Computed values

[LAK on r2SCAN geometries] InP (F-43m) with F on 3.12% of the P sites (6.1×10²⁰ cm⁻³), periodic array of neutral dopants, at the undoped r2SCAN+rVV10 lattice, site symmetry mm2, no spin-orbit coupling (remark: not checked against measurements; another form is close in energy, and other methods may prefer it; one dopant per cell can't show mixed charge states): number of free carriers per dopant in the host's bands = 0.00
[r2SCAN] InP (F-43m) with Ga on 3.12% of the In sites (6.1×10²⁰ cm⁻³), periodic array of neutral dopants, at the undoped r2SCAN+rVV10 lattice, no spin-orbit coupling (remark: not checked against measurements): number of free carriers per dopant in the host's bands = 0.00
[LAK on r2SCAN geometries] AlSb (F-43m) with Ge replacing 1.56% of the Al atoms (2.7×10²⁰ cm⁻³), periodic array of neutral dopants, at the undoped r2SCAN+rVV10 lattice, no spin-orbit coupling (remark: not checked against measurements; one dopant per cell can't show mixed charge states): number of free carriers per dopant in the host's bands = 0.00
[HSE06 on r2SCAN geometries] MgZnO2 (Pmc21) with Mo on 6.25% of the Zn sites (1.3×10²¹ cm⁻³), ordered alloy, periodic array of neutral dopants, at the undoped r2SCAN lattice, site symmetry 1, no spin-orbit coupling (remark: not checked against measurements; another form is close in energy, and other methods may prefer it; one dopant per cell can't show mixed charge states): number of free carriers per dopant in the host's bands = 0.00
[HSE06 on r2SCAN geometries] InSb (F-43m) with P replacing 3.12% of the Sb atoms (4.5×10²⁰ cm⁻³), periodic array of neutral dopants, at the undoped r2SCAN+rVV10 lattice, no spin-orbit coupling (remark: not checked against measurements): number of free carriers per dopant in the host's bands = 0.00, theoretical band gap of the undoped host = 0.317 eV, theoretical gap between the doped cell's filled and empty bands (at the sampled k-points) = 0.246 eV
[TASK on r2SCAN geometries] β-Ga2O3 (C2/m) with 4.17% Mn occupancy of the Ga sublattice (N_Mn = 1.6×10²¹ cm⁻³), periodic array of neutral dopants, site beside 6 O, at the undoped r2SCAN lattice, site symmetry m, no spin-orbit coupling (remark: not checked against measurements; another form is close in energy, and other methods may prefer it; one dopant per cell can't show mixed charge states): number of free carriers per dopant in the host's bands = 0.00
[r2SCAN] Si (Fd-3m) with Mn on 1.56% of the Si sites (7.7×10²⁰ cm⁻³), periodic array of neutral dopants, at the undoped r2SCAN lattice, site symmetry -43m, no spin-orbit coupling (remark: not checked against measurements; one dopant per cell can't show mixed charge states): number of free carriers per dopant in the host's bands = 0.00
[LAK on r2SCAN+rVV10 geometries] 2H-WSe2:S (P63/mmc, [S] = 3.2×10²⁰ cm⁻³, 1% of Se sites), bulk layered crystal, periodic array of neutral dopants, at the undoped r2SCAN+rVV10 lattice, no spin-orbit coupling (remark: not checked against measurements): number of free carriers per dopant in the host's bands = 0.00
[LAK on r2SCAN geometries] Si-doped rutile GeO2 (P42/mnm) with 6.25% of the Ge sites substituted (2.2×10²¹ cm⁻³), periodic array of neutral dopants, at the undoped r2SCAN lattice, no spin-orbit coupling (remark: not checked against measurements): number of free carriers per dopant in the host's bands = 0.00
[TASK on r2SCAN geometries] Pmc21 MgZnO2 doped with 2.6×10^21 cm^-3 Mo on Zn sites (12.5% substitution), ordered alloy, periodic array of neutral dopants, at the undoped r2SCAN lattice, site symmetry m, no spin-orbit coupling (remark: not checked against measurements; the host is distorted throughout the cell; another form is close in energy, and other methods may prefer it; one dopant per cell can't show mixed charge states): number of free carriers per dopant in the host's bands = 0.00
[HSE06 on r2SCAN geometries] α-Ga2O3 (R-3c) with Sb on 3.12% of the Ga sites (1.3×10²¹ cm⁻³), periodic array of neutral dopants, at the undoped r2SCAN lattice, no spin-orbit coupling (remark: not checked against measurements; one dopant per cell can't show mixed charge states): number of free carriers per dopant in the host's bands = 0.00
[r2SCAN] 4H-SiC (P63mc) with a substitutional Ti concentration of 3.0×10²¹/cm³ (6.25% of Si lattice sites), periodic array of neutral dopants, site beside 4 C (quasi-cubic), at the undoped r2SCAN lattice, site symmetry 3m, no spin-orbit coupling (remark: not checked against measurements; another form is close in energy, and other methods may prefer it): number of free carriers per dopant in the host's bands = 0.00